Calculated properties

compound	symmetry	system	method	remark	result
Ta₆AuPd	Pm-3	-	DFT-PBE	-	electronic DOS in a window of about ±0.2 eV centered on the Fermi energy 1.185 states/eV per atom
rock-salt HfN	Fm-3m	-	SCAN	-	electronic DOS in a window of about ±0.2 eV centered on the Fermi energy 0.291 states/eV per atom; average electron speed at the Fermi level 11.31 10⁵ m/s
η-Cu₂In	P6₃/mmc	-	DFT-PBE	-	electronic DOS in a window of about ±0.2 eV centered on the Fermi energy 0.199 states/eV per atom
B2 ZrRu	Pm-3m	at 6 GPa	DFT-PBE	-	electronic DOS in a window of about ±0.2 eV centered on the Fermi energy 0.304 states/eV per atom; average electron speed at the Fermi level 6.276 10⁵ m/s; isotropically averaged Drude plasma energy 4.940 eV; orientation-averaged ρλ product 15.83 10⁻¹⁶ Ω m²
CoNi₂AgAl₄	P4/mmm	-	DFT-PBE	-	electronic DOS in a window of about ±0.2 eV centered on the Fermi energy 0.504 states/eV per atom
NiMoSi	P-62m	at 3 GPa	DFT-PBEsol	-	electronic DOS in a window of about ±0.2 eV centered on the Fermi energy 0.949 states/eV per atom
TaMo₅	P2/m	-	DFT-PBE	-	electronic DOS in a window of about ±0.2 eV centered on the Fermi energy 0.498 states/eV per atom
Cd₂SnS₂Te	Imm2	-	LAK	-	electronic DOS in a window of about ±0.2 eV centered on the Fermi energy 0.111 states/eV per atom
VWS₂Se₂	-	sheet, uniaxial strain ε_yy = +2%, y in-plane and ⊥ shortest lattice vector	DFT-PBEsol	-	electronic DOS in a window of about ±0.2 eV centered on the Fermi energy 0.564 states/eV per atom; strain-induced change in total energy 3.792 meV per atom; 2D uniaxial stress σ (positive in tension) 2.100 N/m
NbSiC₂	P3m1	-	LDA (VWN)	-	electronic DOS in a window of about ±0.2 eV centered on the Fermi energy 0.598 states/eV per atom; average electron speed at the Fermi level 3.000 10⁵ m/s
Ti₂N	P-3m1	-	DFT (LDA)	-	electronic DOS in a window of about ±0.2 eV centered on the Fermi energy 1.070 states/eV per atom; average electron speed at the Fermi level 2.119 10⁵ m/s
TiCo	Pm-3m	-	DFT-PBEsol	doubtful	electronic DOS in a window of about ±0.2 eV centered on the Fermi energy 1.066 states/eV per atom; spin polarization near the Fermi level 16.33 %; maximum local spin moment 0.750 Bohr magnetons
RhIrO₄	Cmmm	+2.25% shear deformation between [100] and [001]	LAK	-	electronic DOS in a window of about ±0.2 eV centered on the Fermi energy 0.512 states/eV per atom
FeCoPt₃Ni₃	P-4m2	-	DFT (LDA)	-	electronic DOS in a window of about ±0.2 eV centered on the Fermi energy 1.379 states/eV per atom; spin polarization near the Fermi level -56.09 %; maximum local spin moment 2.795 Bohr magnetons
NbSF₂	P4/mmm	under biaxial strain of -4.5% in the (001) plane, other dimensions fixed	DFT-PBE	-	electronic DOS in a window of about ±0.2 eV centered on the Fermi energy 0.380 states/eV per atom; average electron speed at the Fermi level 5.804 10⁵ m/s
HfZrW₄	F-43m	-	WC	-	electronic DOS in a window of about ±0.2 eV centered on the Fermi energy 0.438 states/eV per atom